formula; symmetry; system; method; m_e* [m_0]; experiment
NaCl-type SrSe; -; -; PBE; 0.38; -
AgScSe2; No. 164; -; AM05; 0.42; -
Al3PAs2; No. 156; -; vdW-DF-C09; 0.32; -
zinc-blende CdS; F-43m; +2.4% biaxial strain in the (001) plane; PBEsol; 0.11; unstrained CdS (wurtzite, zincblende): electron mass 0.21 m_e (300 K)